HSE06 on r2SCAN+rVV10 geometries run on unsupported 2-cation-layer (111) slab cleaved from ferroelectric o-ZrO₂ (Pca21), c-axis polarization, per 46 Å² cell: 1 extra OH⁻ on the positive side, 1 extra H⁺ on the negative side (remark: not checked against measurements) finished: surface energy γ (mean of both faces, relative to the crystal and free H2O at 0 K) = 0.9 J m⁻², relative energy (references: bulk monoclinic P21/c and free H₂O, 0 K) = 711.3 meV per cation, parent bulk phase energy with the monoclinic (P21/c) bulk set to zero = 62.7 meV per cation, E_ads per charge pair put on the faces of the bare film by taking up H₂O (negative if favourable) = -1.270 eV
r2SCAN+rVV10 run on Sn-substituted perovskite CaTiO₃ (1 Sn on Ti sites per 8 formula units), P1 symmetry, relaxed to zero stress (remark: not checked against measurements) finished: greatest distance of any O atom from its ideal site = 0.53 Å